We ran r2SCAN on HSE06 geometries on Ir_Al in corundum (alumina) (charge -1, spin 1/2, about C1 symmetry, nucleus: O with 4 Al at 1.80 to 2.02 Å, 4.3 Å from the atom with the most spin) (remark: the sign means little, as η is near 1) and found that its e²qQ/h for ¹⁷O is -2.11 MHz.
When the Ga_Mg-Sc_Mg complex in rock-salt magnesium oxide (charge +1, spin 1/2, about C2v symmetry, nucleus: O with 5 Mg at 2.07 to 2.13 Å and 1 Ga at 2.17 Å, 2.17 Å from the atom with the most spin, mean of 2 alike) is calculated with r2SCAN on HSE06 geometries (remark: this charge is never the stable one), the e²qQ/h for ¹⁷O is -1.27 MHz and the atomic spin population (Voronoi partitioning) is 0.081 electrons.
When the Sn_Hf-Y_Hf complex in monoclinic hafnium oxide (charge 0, spin 1/2, about C1 symmetry, nucleus: O with 3 Hf at 2.05 to 2.13 Å, 2.74 Å from the atom with the most spin) is calculated with DD-PBE0 on HSE06 geometries (remark: the sign means little, as η is near 1), the e²qQ/h for ¹⁷O is -0.60 MHz.
When N on O's site next to interstitial F in monoclinic ZrO2 (P21/c) (charge -1, spin 1/2, on the O site with 3 Zr at a mean 2.09 Å, about C1 symmetry, nucleus: O with 4 Zr at 2.13 to 2.33 Å, 2.67 Å from the atom with the most spin) is calculated with r2SCAN on HSE06 geometries (remark: this charge is never the stable one), the e²qQ/h for ¹⁷O is -0.91 MHz and the atomic spin population (Voronoi partitioning) is 0.024 electrons.
When Ru on Ti's site in rutile TiO2 (P42/mnm) (charge +3, spin 1/2, about Cs symmetry, nucleus: O with 3 Ti at 1.88 to 1.99 Å, 5.45 Å from the atom with the most spin, mean of 4 alike) is calculated with r2SCAN on HSE06 geometries, the e²qQ/h for ¹⁷O is 1.39 MHz and the atomic spin population (Voronoi partitioning) is 0.001 electrons.
We ran PBEsol on HSE06 geometries on the Ge_Si-Cu_i complex in α-quartz silica (P3_221, no. 154) (charge +2, spin 1/2, about C1 symmetry, nucleus: O with 2 Si at 1.65 to 1.67 Å and 1 Cu at 2.24 Å, 2.24 Å from the atom with the most spin) (remark: the sign means little, as η is near 1) and found that its e²qQ/h for ¹⁷O is -4.22 MHz.
We ran DD-PBE0 on HSE06 geometries on the Ag_Zn-Vac_Zn complex in wurtzite zinc oxide (charge -2, spin 1/2, about Cs symmetry, nucleus: O with 4 Zn at 1.95 to 1.98 Å, 4.75 Å from the atom with the most spin, mean of 2 alike) and found that its e²qQ/h for ¹⁷O is 0.53 MHz and its atomic spin population (Voronoi partitioning) is 0.007 electrons.
When the Be_Ga-Li_i complex in β-gallium oxide (charge +1, spin 1/2, on the Ga site with 4 O at a mean 1.84 Å, about Cs symmetry, nucleus: O with 1 Be at 1.56 Å and 2 Ga at 1.83 to 1.94 Å, 2.93 Å from the atom with the most spin, mean of 2 alike) is calculated with r2SCAN on HSE06 geometries, the e²qQ/h for ¹⁷O is 4.75 MHz and the atomic spin population (Voronoi partitioning) is 0.043 electrons.
When Sr on Hf's site next to W on Hf's site in HfZrO4 (Pc) (polar orthorhombic phase, Hf and Zr in alternate (001) planes, charge -2, spin 1, about C1 symmetry, nucleus: O with 1 W at 2.07 Å, 1 Hf at 2.13 Å and 1 Zr at 2.15 Å, 2.07 Å from the atom with the most spin) is calculated with DD-PBE0 on HSE06 geometries (remark: the sign means little, as η is near 1), the e²qQ/h for ¹⁷O is 2.66 MHz.
We ran r2SCAN on HSE06 geometries on the N_O-N_O complex in zircon-type hafnium silicate (charge +1, spin 1/2, about C1 symmetry, nucleus: O with 1 Si at 1.62 Å and 2 Hf at 2.07 to 2.40 Å, 2.62 Å from the atom with the most spin) (remark: a lower, rearranged state exists) and found that its e²qQ/h for ¹⁷O is -2.93 MHz and its atomic spin population (Voronoi partitioning) is 0.032 electrons.
When the Sb_Ge-Vac_Ge complex in tetragonal germanium dioxide (charge -2, spin 1/2, about C1 symmetry, nucleus: O with 3 Ge at 1.86 to 1.92 Å, 2.56 Å from the atom with the most spin) is calculated with r2SCAN on HSE06 geometries, the e²qQ/h for ¹⁷O is 7.28 MHz and the atomic spin population (Voronoi partitioning) is 0.025 electrons.
When the N_O-Vac_O complex in zircon-type ZrSiO4 (charge +2, spin 1/2, about Cs symmetry, nucleus: O with 1 Si at 1.63 Å and 2 Zr at 2.15 to 2.29 Å, 2.89 Å from the atom with the most spin, mean of 2 alike) is calculated with r2SCAN on HSE06 geometries, the e²qQ/h for ¹⁷O is -2.85 MHz and the atomic spin population (Voronoi partitioning) is 0.012 electrons.
We ran r2SCAN on HSE06 geometries on the Mg_Ga-O_P complex in zinc-blende gallium phosphide (charge -1, spin 1/2, about Cs symmetry, nucleus: O with 2 Ga at 1.94 Å and 1 Mg at 2.00 Å, part of the defect, 2.89 Å from the atom with the most spin) and found that its e²qQ/h for ¹⁷O is -5.36 MHz and its atomic spin population (Voronoi partitioning) is 0.095 electrons.
When Hf on La's site next to Zr on La's site in hexagonal La2O3 (P-3m1) (charge +1, spin 1/2, about Cs symmetry, nucleus: O with 1 Zr at 2.05 Å and 3 La at 2.44 to 2.80 Å, part of the defect, 2.05 Å from the atom with the most spin) is calculated with r2SCAN on HSE06 geometries (remark: this charge is never the stable one), the e²qQ/h for ¹⁷O is 0.82 MHz and the atomic spin population (Voronoi partitioning) is 0.014 electrons.
When Hf on In's site next to Zn on In's site in bixbyite In2O3 (Ia-3) (charge +1, spin 1/2, on the In site with 6 O at a mean 2.19 Å and the In site with 6 O at a mean 2.19 Å, about C1 symmetry, nucleus: O with 1 Zn at 2.08 Å and 3 In at 2.24 to 2.43 Å, with the most spin) is calculated with r2SCAN on HSE06 geometries (remark: a lower, rearranged state exists), the e²qQ/h for ¹⁷O is -7.51 MHz and the atomic spin population (Voronoi partitioning) is 0.414 electrons.
When the Hf_Y-H_i complex in C-type yttrium oxide (charge -1, spin 1/2, on the Y site with 6 O at a mean 2.28 Å, about C1 symmetry, nucleus: O with 4 Y at 2.21 to 2.30 Å, 2.25 Å from the atom with the most spin) is calculated with HSE06 (remark: the sign means little, as η is near 1), the e²qQ/h for ¹⁷O is -0.89 MHz and the quadrupolar asymmetry parameter η_Q is 0.97.